Computed values

[transition-state theory on r2SCAN+rVV10] a-SiO₂ (4.1 OH/nm²), reaction [C2H3O2]* + Ru(dmpd)2 → dmpd* + [C2H3O2]Ru(dmpd) (Ru(dmpd)2 = bis(2,4-dimethylpentadienyl)ruthenium) at a full inhibitor layer of acetic acid (bound by AcOH + OH* → C2H3O2* + H2O; 3.4 per nm²), less one molecule per cell,, at a gas pressure of 10 Pa, in a 1.45 nm² simulation cell (remark: not checked against measurements; a higher saddle may lie on the way; a lower path may exist; a spectator ligand has slipped on or left its metal; from a constrained structure, not a true saddle; one patch of a glass that a learned potential made; the slab has a lower form; with estimated vibrations): log10 of the net turnover frequency in s⁻¹ at 150 °C, neglecting competing reactions = -41.8, log10 of the net turnover frequency in s⁻¹ at 250 °C, neglecting competing reactions = -34.1, log10 of the net turnover frequency in s⁻¹ at 350 °C, neglecting competing reactions = -28.9
[transition-state theory on optB88-vdW//r2SCAN+rVV10] bare Ru(0001), reaction HfI4 → HfI3* + I* at a full inhibitor layer of butylphosphonic acid (bound by BuPO3H2 → PC4H10O3* + ½ H2; 5.7 per nm²), less one molecule per cell,, 1.57 nm² cell, gas at 10 Pa (remark: not checked against measurements; from a constrained structure, not a true saddle; includes a rearrangement of the surface; the inhibitors move aside, over an unknown barrier; the reference layer relaxed to a lower form; the top may be a constrained point on the way into the layer; with estimated vibrations): log10 of the net turnover frequency in s⁻¹ at 150 °C, neglecting competing reactions = -22.5, log10 of the net turnover frequency in s⁻¹ at 250 °C, neglecting competing reactions = -18.6, log10 of the net turnover frequency in s⁻¹ at 350 °C, neglecting competing reactions = -15.9